Simulation summary

formula  symmetry  functional  result
orthorhombic AmZrO3  Pnma, orthorhombic  HSE06  computed direct band gap 1.53 eV
trigonal Sr3ScNb2O9  P-3m1, trigonal  r²SCAN  average Bader charge of Sr 1.64 e; average Bader charge of Sc 2.05 e; average Bader charge of Nb 2.69 e; average Bader charge of O -1.37 e
tetragonal La12ZnAl3  P4/mmm, tetragonal  r²SCAN  Zn-site V_zz 0.64 ×10²¹ V/m²; EFG asymmetry parameter η at the Zn site 0.00; magnitude of the Zn quadrupole coupling constant 1.89 MHz; highest nuclear quadrupole resonance frequency of zinc 0.566 MHz
Ni3Ir2Cu  Fddd  r²SCAN  magnetic moment 0.4 μB per atom
orthorhombic Mg2HfZr4  Cmmm, orthorhombic  r²SCAN  maximum ρλ over the transport axes 38.5 ×10⁻¹⁶ Ω m²
monoclinic Ca2Cu7Zn3  P2/m, monoclinic  r²SCAN  R at λ = 450 nm 57 %; R at λ = 550 nm 75 %; R at λ = 633 nm 83 %; R at λ = 650 nm 84 %
C6H3Cl2OTl  P21/c  r²SCAN + SOC  band gap E_g including spin-orbit coupling (r2SCAN) 2.98 eV
monoclinic Ba3Zn2Ge4  C2/m, monoclinic  r²SCAN  4p-projected electron count per Ge site in the occupied bands 3.7; Ge 4p-band center vs. E_F (occupied states) -2.36 eV